First-principles data

Formula	Space group	Functional	Remark	Elastic constant C44 [GPa]	Polycrystalline Poisson's ratio ν (Hill average)	Isotropic aggregate VP [km/s]	Aggregate shear-wave velocity VS [km/s]	θD^el [K]
TaZr₃C₂N₂	R3̄m, No. 166	PET-OMat-S (machine-learned potential)	-	175.0	0.241	7.229	4.220	606.9
Lu4FeCd3	P4/mmm	PET-OMat-S (machine-learned potential)	doubtful: it relaxed to a cell whose proportions differ from the given one's by over 8%	29.48	0.307	3.054	1.611	188.7